Computed values

wurtzite GaN (space group P63mc), Ca on Ga's site next to Fe on Ga's site, charge +1, spin 5/2, about Cs symmetry, nucleus: Ga with 4 N at 1.93 to 1.96 Å, 3.21 Å from the atom with the most spin, mean of 2 alike; DD-PBE0 on HSE06 geometries (remark: the ground state is unsure; the isotropic part lacks core polarization); gallium-69 contact hyperfine constant: 8.28 MHz; Ga-69 dipolar hyperfine constant A<sub>dip</sub> (A∥ = A<sub>iso</sub> + 2A_dip): 1.24 MHz
beta-Ga<sub>2</sub>O<sub>3</sub>, Zn-F pair (Zn<sub>Ga</sub>–F<sub>O</sub>), charge +1, spin 1/2, on the Ga site with 4 O at a mean 1.84 Å and the O site with 3 Ga at a mean 1.91 Å, about C1 symmetry, nucleus: Ga with 6 O at 1.92 to 2.07 Å, 2.03 Å from the atom with the most spin; r2SCAN on HSE06 geometries (remark: the isotropic part lacks core polarization; in a test radical the isotropic part was over 25% off the all-electron value); gallium-69 contact hyperfine constant: -48.0 MHz; Ga-69 dipolar hyperfine constant A<sub>dip</sub> (A∥ = A<sub>iso</sub> + 2A_dip): -0.32 MHz